Computed values

AsI₃ (No. 148) / r2SCAN+rVV10 / rms atomic displacement of arsenic per Cartesian direction at 0 K: 0.051 Å / rms atomic displacement of iodine per Cartesian direction at 0 K: 0.049 Å
magnesium gallium molybdenum oxide MgGaMoO₄ (No. 74) / r2SCAN+U / rms atomic displacement of magnesium per Cartesian direction at 0 K: 0.049 Å / rms atomic displacement of gallium per Cartesian direction at 0 K: 0.035 Å / rms atomic displacement of molybdenum per Cartesian direction at 0 K: 0.031 Å / rms atomic displacement of oxygen per Cartesian direction at 0 K: 0.051 Å
CuTi₂O₁₀P₂ (No. 14) / DFT (r2SCAN) / rms atomic displacement of copper per Cartesian direction at 0 K: 0.043 Å / rms atomic displacement of titanium per Cartesian direction at 0 K: 0.039 Å / rms atomic displacement of phosphorus per Cartesian direction at 0 K: 0.038 Å / rms atomic displacement of oxygen per Cartesian direction at 0 K: 0.058 Å
neodymium sulfide NdS₂ (No. 14) / DFT (r2SCAN) / rms atomic displacement of neodymium per Cartesian direction at 0 K: 0.035 Å / rms atomic displacement of sulfur per Cartesian direction at 0 K: 0.051 Å